DFT results

Task: estimate the LAK result for Ti2V2C3 [R3m] (remark: doubtful: the average over energy may be far from the value at the Fermi level itself, and can even change the other way).
Answer: D(E) averaged from about 0.2 eV below to about 0.2 eV above EF 0.383 states/eV per atom

Task: estimate the DFT (PBEsol) result for TiNi4Au [F-43m] (pressurized to 10 GPa).
Answer: D(E) averaged from about 0.2 eV below to about 0.2 eV above EF 0.616 states/eV per atom

Task: estimate the HSE06 hybrid DFT result for SnTaMoS6 [P3m1] (pressurized to 4.5 GPa).
Answer: D(E) averaged from about 0.2 eV below to about 0.2 eV above EF 0.205 states/eV per atom

Q: What does DFT (PBEsol) give for Zr3In2 [R-3m]?
A: The D(E) averaged from about 0.2 eV below to about 0.2 eV above EF is 1.026 states/eV per atom.

Task: estimate the PBEsol+U+D3(BJ) result for LaSc2ZnN [P4/mmm].
Answer: D(E) averaged from about 0.2 eV below to about 0.2 eV above EF 0.816 states/eV per atom, arithmetic mean of the Voigt and Reuss shear moduli 55.85 GPa, Hill-averaged Young's modulus 140.5 GPa, second-order elastic constant C11 186.6 GPa, second-order elastic constant C12 78.24 GPa and second-order elastic constant C13 31.62 GPa

Q: What does SCAN give for Co2N [P42/mnm]?
A: The D(E) averaged from about 0.2 eV below to about 0.2 eV above EF is 0.789 states/eV per atom.

Task: estimate the WC result for Y5LiIn4 [P4/mmm] (pressurized to 4 GPa).
Answer: D(E) averaged from about 0.2 eV below to about 0.2 eV above EF 0.681 states/eV per atom

Task: estimate the AM05 result for In3As2Sb [P-3m1] (+2.4% uniaxial strain along [0001]).
Answer: D(E) averaged from about 0.2 eV below to about 0.2 eV above EF 0.479 states/eV per atom